rocksalt ZrN
functional: PBE
ν_VRH: 0.252
polycrystalline longitudinal sound velocity: 7.894 km s⁻¹
v_t (polycrystal): 4.543 km s⁻¹
Θ_D (elastic): 653.8 K
measured: Poisson's ratio 0.25, Debye temperature 515 K (calorimetric)

Li8SeS3O16 (space group P1)
functional: SevenNet-0 (machine-learned potential)
isotropic shear modulus μ (Hill approximation): 16.41 GPa
E_Hill: 42.81 GPa
maximum phonon frequency at Γ (simulation cell): 1122 cm^-1
mixing enthalpy with respect to P21/c Li2SO4 and P21/c Li2SeO4: 2.252 meV per atom
ν_VRH: 0.305
polycrystalline longitudinal sound velocity: 5.062 km s⁻¹

ordered Hg0.5Zn0.5F2, slab model of the (100) surface, thickness ≈ 10 Å, indexed as {110} in the underlying tetragonal cell, Cl substituted for the outermost F
functional: LDA
nearest-neighbor distance averaged over all atoms: 2.096 Å
separation of the outermost nuclei along the surface normal: 10.45 Å
nearest-neighbour distance from a substitution site to the rest of the slab: 2.286 Å

TaNbSSe3 (space group P3m1), neutral S-on-Ta antisite (next to 6 Se), 36-atom cell
functional: PBE+D3(BJ)
average DOS within approximately ±0.4 eV of the Fermi level: 0.609 states/eV per atom